Calculated properties

Ti2O(PO4)2 [P-1] was studied in r²SCAN, where its hole effective mass at 45° from the a axis equals 6.3 m_0, its effective mass of holes at 34° to the b-axis equals 14 m_0 and its hole mass 40° off the c-axis equals 29 m_0.